Calculations on Ge on Al's site next to interstitial N in wurtzite AlN (space group P63mc) (charge +1, spin 1/2, about Cs symmetry, nucleus: Al with 4 N at 1.86 to 1.88 Å, 1.88 Å from the atom with the most spin) with PBEsol on HSE06 geometries (remark: the isotropic part lacks core polarization) yield a ²⁷Al isotropic hyperfine coupling constant of -13.1 MHz and a ²⁷Al anisotropic hyperfine constant b (A∥ = a + 2b) of -0.51 MHz.